DFT results

We ran HISS on a Pd4Sn(100) slab (space group Fdd2) (film thickness 7.2 Å) (remark: doubtful: it includes the strain energy of another functional's geometry) and found that its surface energy is 1.05 J/m2.
We ran vdW-DF-cx on a Nb2Ru3In(110) slab (space group P4/mmm) (film thickness 9.0 Å) (remark: doubtful: it includes the strain energy of another functional's geometry) and found that its surface energy is 2.18 J/m2.
When the (010) surface of rubidium hydrosulfide (RbHS) (space group P21/m) (film thickness 5.0 Å) is calculated with DFT-r2SCAN, the surface energy is 0.21 J/m2.
When a SrH2PbO2Br2(010) slab (space group Cm) (film thickness 8.1 Å) is calculated with TM (remark: doubtful: it includes the strain energy of another functional's geometry), the surface energy is 0.51 J/m2.
We ran DFT-PBEsol on a V2IrC(11-20) slab (space group P63/mmc) (film thickness 4.2 Å) and found that its surface energy is 3.52 J/m2.
We ran DFT-HSE06 on a NbNi4(001) slab (space group Imma) (film thickness 12.2 Å) (remark: doubtful: it includes the strain energy of another functional's geometry) and found that its surface energy is 2.30 J/m2.
When a perovskite bismuth indate(010) slab (space group Pna21) (film thickness 8.4 Å) is calculated with DFT-PBEsol, the surface energy is 0.88 J/m2.
When a NbCuAl(110) slab (space group I4mm) (film thickness 16.2 Å) is calculated with DFT-r2SCAN, the surface energy is 1.95 J/m2.
When a Pt2Au(100) slab (space group I4/mmm) (film thickness 7.0 Å) is calculated with DFT-PBEsol, the surface energy is 1.87 J/m2.
We ran DFT-r2SCAN on a NbFe3Ga2(10-10) slab (space group P-3m1) (film thickness 7.1 Å) (remark: doubtful) and found that its surface energy is 1.79 J/m2.
We ran SevenNet-0 (machine-learned potential) on a CaScSb(001) slab (space group I4/mmm) (film thickness 16.0 Å) and found that its surface energy is 0.23 J/m2.
We ran DFT-HSE06 on the (001) surface of Ba2CuO4 (space group I4/mmm) (19.1 Å film) (remark: doubtful: it includes the strain energy of another functional's geometry) and found that its surface energy is 0.34 J/m2.
We ran DFT-PBEsol on a Sr3Cu2In4(110) slab (space group C2/m) (film thickness 8.6 Å) (remark: doubtful: the cells may differ in a second way, such as a distortion that only some of them made, so their differences needn't come from the stated change) and found that its surface energy is 0.69 J/m2.
When the (100) surface of Rh5Ge3 (space group Pbam) (8.1 Å film) is calculated with DFT-r2SCAN, the surface energy is 1.64 J/m2.
We ran DFT-r2SCAN on a CoNiCu6(11-20) slab (space group R3m) (film thickness 3.7 Å) and found that its surface energy is 1.99 J/m2.
When a W2Co3Pt4(100) slab (space group C2/m) (film thickness 12.1 Å) is calculated with DFT-r2SCAN (remark: doubtful: it includes the strain energy of another functional's geometry), the surface energy is 2.86 J/m2.